TiSiC2 (P3m1, trigonal); PET-OMAD-S (machine-learned potential); G_Hill 76.21 GPa; E_Hill 200.5 GPa; single-crystal elastic constant C11 324.9 GPa; single-crystal elastic constant C12 109.9 GPa; single-crystal elastic constant C13 103.8 GPa; single-crystal elastic constant C33 342.3 GPa
Fe5Pt3Ni2 (P4/mmm, tetragonal); EAM (force field); G_Hill 46.84 GPa; E_Hill 129.3 GPa; single-crystal elastic constant C11 259.1 GPa; single-crystal elastic constant C12 128.9 GPa; single-crystal elastic constant C13 173.9 GPa; single-crystal elastic constant C33 177.8 GPa
InGaN2 (P3m1, trigonal); SevenNet-l3i5 (machine-learned potential); G_Hill 63.99 GPa; E_Hill 166.7 GPa; single-crystal elastic constant C11 228.3 GPa; single-crystal elastic constant C12 105.4 GPa; single-crystal elastic constant C13 81.67 GPa; single-crystal elastic constant C33 273.5 GPa
Ga5AlAs6 (R3, rhombohedral); GFN1-xTB (tight binding); G_Hill 29.36 GPa; E_Hill 74.62 GPa; single-crystal elastic constant C11 97.90 GPa; single-crystal elastic constant C12 37.73 GPa; single-crystal elastic constant C13 25.09 GPa; single-crystal elastic constant C33 116.9 GPa
InGaSb2 (R-3m, rhombohedral); PET-MAD-S 1.6 (machine-learned potential); G_Hill 22.92 GPa; E_Hill 60.15 GPa; single-crystal elastic constant C11 81.66 GPa; single-crystal elastic constant C12 32.25 GPa; single-crystal elastic constant C13 45.92 GPa; single-crystal elastic constant C33 69.03 GPa
GaAl2As3 (Imm2, orthorhombic); PBEsol; G_Hill 40.46 GPa; E_Hill 102.1 GPa
InAgO (P4/mmm); MACE-MPA-0 (machine-learned potential); G_Hill 6.69 GPa; E_Hill 19.53 GPa; single-crystal elastic constant C11 94.60 GPa; single-crystal elastic constant C12 75.34 GPa; single-crystal elastic constant C13 67.61 GPa; single-crystal elastic constant C33 143.6 GPa
K4PBr (R-3m), on the lattice of K4PCl; PET-OMAD-S (machine-learned potential); G_Hill 6.15 GPa; E_Hill 15.79 GPa; single-crystal elastic constant C11 24.28 GPa; single-crystal elastic constant C12 9.57 GPa; single-crystal elastic constant C13 9.12 GPa; single-crystal elastic constant C33 12.44 GPa